First-principles data

hybrid DFT (HSE06) predicts that RuNbTaN3 in Amm2 (remark: doubtful: it includes the strain energy of another functional's geometry) has an E_form of -0.6 eV per atom.